{"compound": "Sn₄Au₄Cu₃Ag", "space_group": "C2/m", "system": "(010) surface plane, 6.5-Å-thick slab", "method": "hybrid DFT (HSE06)", "theoretical Eg [eV]": 0.0}
{"compound": "WSSe", "space_group": "Pm", "method": "DFT (LDA)", "harmonic average of the effective mass of holes over crystal directions [m_e]": 0.768}
{"compound": "AlInPd₂", "space_group": "P4/mmm", "system": "(110) surface plane, 17.3-Å-thick slab", "method": "DFT (r2SCAN)", "density of electronic states g(E) within roughly 0.2 eV on either side of the Fermi level [states/eV per atom]": 0.321}
{"compound": "Co₃Fe₁₃", "space_group": "P4/mmm", "system": "neutral Co vacancy (site 3 of 3), 32-site supercell, μ_Co at the Co-rich limit", "method": "PET-OMat-S (machine-learned potential)", "formation enthalpy [eV]": 2.2}
{"compound": "CuNb2Se6", "space_group": "C2/m", "system": "sheet, 1 layer", "method": "HSE06+D3(BJ)", "remark": "doubtful: it includes the strain energy of another functional's geometry", "E_form [eV/atom]": -0.5}
{"compound": "Tl2MnSiSe4", "space_group": "I-42m", "method": "PBEsol+DMFT", "remark": "not the ground state", "maximum PM-phase persistent d-shell moment [μ_B]": 4.797, "largest equal-time local magnetic moment of any d shell [μ_B]": 4.819}
{"compound": "OsGa2", "space_group": "Fddd", "system": "(001) surface, 8.7 Å film", "method": "DFT (PBEsol)", "theoretical Eg [eV]": 0.0}
{"compound": "AlGa₂Sb₃", "space_group": "Cmc2₁", "system": "(100) surface plane, 13.0-Å-thick slab", "method": "DFT (PBEsol)", "E_vac − E_VBM [eV]": 4.7}
{"compound": "Mo₂AsS₂", "space_group": "P2₁/m", "method": "DFT (r2SCAN)", "density of electronic states g(E) within roughly 0.2 eV on either side of the Fermi level [states/eV per atom]": 0.321}
{"compound": "CuGdO₃", "space_group": "Pnma", "system": "(100) surface plane, 12.5-Å-thick slab", "method": "hybrid DFT (HSE06)", "maximum local spin moment [μ_B]": 6.942}
{"compound": "Ag₃NiHf₂", "space_group": "P4mm", "method": "PET-OMat-S (machine-learned potential)", "G_Hill [GPa]": 40.95, "Young's modulus (Voigt–Reuss–Hill average) [GPa]": 110.9, "elastic tensor component C11 [GPa]": 149.7, "elastic tensor component C12 [GPa]": 129.4, "elastic tensor component C13 [GPa]": 97.81, "elastic tensor component C33 [GPa]": 196.9}
{"compound": "V₂BiAlO₈", "space_group": "P1̄", "method": "PET-MAD-S 1.6+D3(BJ) (machine-learned potential)", "V/N [Å3/atom]": 11}